First-principles data

compound & symmetry & theory & result \\
\hline
GeV$_7$ & Pm$\bar{3}$ & r²SCAN & plasma energy ħω_p 2.8 eV; ⟨v_F²⟩^(1/2) 0.20 ×10⁶ m/s; ω$_{log}$ 24 meV; λ-weighted rms phonon frequency √⟨ω²⟩ 27 meV; electron-phonon coupling constant λ times mean square phonon energy 480 meV²; phonon energy ħω where cumulative λ(ω) reaches λ/2 26 meV \\
BaSe$_3$Si & C2/m & r2SCAN and r2SCAN+rVV10 & highest infrared-active longitudinal optical mode frequency 498 cm⁻¹ \\